Computed values

Q: What does PBE surface energies in the Wulff construction give for YZn (B2) at Zn richness 1?
A: The {100} facet exposure percentage is 8.28 %.